Computed values

Task: estimate the r²SCAN+rVV10 result for orthorhombic KCuThSeS2 (Cmcm).
Answer: magnitude of e²qQ/h at the Cu site 6.48 MHz, position of the highest-frequency peak in the copper NQR spectrum 3.41 MHz, main component V_zz of the EFG tensor at Th -18.0 ×10²¹ V/m², Th quadrupolar asymmetry parameter η_Q 0.77, magnitude of e²qQ/h at the Th site 1355 MHz and position of the highest-frequency peak in the thorium NQR spectrum 372 MHz

Q: What does r²SCAN+U give for tetragonal CaMg14VO16 (P4/mmm)?
A: The magnitude of e²qQ/h at the V site is 0.184 MHz and the position of the highest-frequency peak in the vanadium NQR spectrum is 0.039 MHz.

Q: What does r²SCAN+rVV10 give for monoclinic Ca4Mg[B4O6(OH)6](CO3)2 (C2/m)?
A: The magnitude of e²qQ/h at the Mg site is 10.4 MHz, the position of the highest-frequency peak in the magnesium NQR spectrum is 2.82 MHz, the main component V_zz of the EFG tensor at C is 3.24 ×10²¹ V/m² and the C quadrupolar asymmetry parameter η_Q is 0.10.

Task: estimate the r2SCAN result for EuAsO2Cl (P21/m).
Answer: magnitude of e²qQ/h at the As site 218 MHz, position of the highest-frequency peak in the arsenic NQR spectrum 121 MHz, main component V_zz of the EFG tensor at Cl -1.79 ×10²¹ V/m², Cl quadrupolar asymmetry parameter η_Q 0.46, magnitude of e²qQ/h at the Cl site 3.54 MHz and position of the highest-frequency peak in the chlorine NQR spectrum 1.83 MHz

Task: estimate the r2SCAN result for orthorhombic VCoRuRh (Pmmm).
Answer: magnitude of e²qQ/h at the Co site 17.7 MHz, position of the highest-frequency peak in the cobalt NQR spectrum 3.45 MHz, main component V_zz of the EFG tensor at Ru 3.08 ×10²¹ V/m², Ru quadrupolar asymmetry parameter η_Q 0.95, magnitude of e²qQ/h at the Ru site 34.2 MHz and position of the highest-frequency peak in the ruthenium NQR spectrum 9.12 MHz

Q: What does r2SCAN give for rhombohedral Sc4RhAg2In (R-3m)?
A: The magnitude of e²qQ/h at the In site is 88.4 MHz and the position of the highest-frequency peak in the indium NQR spectrum is 14.7 MHz.

Task: estimate the r2SCAN result for tetragonal Ba2MnPt4Sn3 (P-4m2).
Answer: magnitude of e²qQ/h at the Mn site 33.6 MHz and position of the highest-frequency peak in the manganese NQR spectrum 10.1 MHz

Task: estimate the r2SCAN result for orthorhombic Sc2InSe4 (Cmcm).
Answer: magnitude of e²qQ/h at the In site 240 MHz and position of the highest-frequency peak in the indium NQR spectrum 39.9 MHz